First-principles data

otherwise clean AlN(11-20), reaction H2O(g) + H* → OH* + H2(g) (exchange with a surface group; the molecule's H atom bonds to the surface group's H atom, and the rest of the molecule stays on the surface) at a surface Al atom, 1.07 nm² cell by r2SCAN+rVV10 (remark: the saddle may be that of another motion) -> H···H distance at the TS (bond formation) 0.75 angstrom, TS bond length of the scissile O-H bond 3.56 angstrom, TS bond length of the scissile Al-H bond 3.77 angstrom
clean GaN(10-10) but for one Si atom in the closest like top site not directly bonded to the site, reaction H* + H* → H2(g) (recombinative desorption) at two bonded surface atoms (Ga-H and N-H), periodic surface cell, 1.32 nm² by r2SCAN+rVV10 -> transition-state interatomic distance of the H–H bond made in the reaction 0.94 angstrom, TS bond length of the Ga–H bond that is cleaved 1.86 angstrom, TS bond length of the N–H bond that is cleaved 1.55 angstrom, lower bound on ν‡ (imaginary mode, absolute value) 1197 1/cm